First-principles data

DFT (PBEsol) predicts that the point defect Ge_Bi in half-Heusler MgCuBi (1 in every 8 substituted) (remark: doubtful) has a substitution energy of 0.04 eV.